{"compound": "Hf3TaRh2", "space_group": "P4/mmm", "system": "(110) surface, 9.2 Å film", "method": "r2SCAN", "work function φ [eV]": 4.16}
{"compound": "Y3PSb2(100) surface", "space_group": "I4/mmm", "system": "10.5 Å film", "method": "PBEsol", "work function φ [eV]": 3.95}
{"compound": "Al2C(11-20) surface", "space_group": "P-3m1", "system": "6.2 Å film", "method": "MVS", "work function φ [eV]": 4.60}
{"compound": "PtIn4(101) surface", "space_group": "P4/nbm", "system": "8.5 Å film", "method": "r2SCAN", "work function φ [eV]": 4.26}